{"compound": "isolated Pd adatom on Cl-terminated Si(100)-(2×1) (one Cl per dimer atom)", "method": "r²SCAN+rVV10", "d_min(adatom–Si) at the saddle point of the lowest-energy hopping path [angstrom]": 2.36, "adatom height at the transition state of the easiest hop, relative to the clean surface's outermost atom [angstrom]": -2.04, "Bader charge at the transition state of the lowest-barrier hop [e]": -0.31, "size of the adatom's Hirshfeld spin moment at the activated state of the easiest hop [Bohr magnetons]": 0.00}